{"formula": "Y2ScN3", "sg": "No. 12", "xc": "B3LYP", "E_form [eV/atom]": -1.91}
{"formula": "Rb2Ag2SnTe4", "sg": "No. 42", "xc": "r²SCAN+rVV10", "E_form [eV/atom]": -0.61}
{"formula": "MnTi3Se6", "sg": "No. 148", "xc": "r²SCAN", "E_form [eV/atom]": -1.27}
{"formula": "Sc3CuGa3", "sg": "No. 12", "xc": "r²SCAN", "E_form [eV/atom]": -0.62}
{"formula": "SrAlTaO5", "sg": "C2/c", "xc": "r²SCAN", "E_form [eV/atom]": -3.32}
{"formula": "V2NH", "sg": "R-3m", "xc": "r²SCAN", "E_form [eV/atom]": -0.86}
{"formula": "BaSrMgP2", "sg": "No. 36", "xc": "r²SCAN+rVV10", "E_form [eV/atom]": -1.25}
{"formula": "Ba3AlSb3", "sg": "No. 64", "xc": "r²SCAN+rVV10", "E_form [eV/atom]": -1.14}
{"formula": "osmium sesquisilicide", "sg": "No. 60", "xc": "r²SCAN", "E_form [eV/atom]": -0.45, "measured": "formation enthalpy = -0.429 eV/atom (298 K)"}
{"formula": "RbLiZn2O3", "sg": "No. 136", "xc": "r²SCAN", "E_form [eV/atom]": -1.69}
{"formula": "La2Hg3Sn3", "sg": "No. 47", "xc": "r²SCAN+rVV10", "E_form [eV/atom]": -0.58}
{"formula": "LuCo3Be2", "sg": "P6/mmm", "xc": "r²SCAN", "E_form [eV/atom]": -0.23}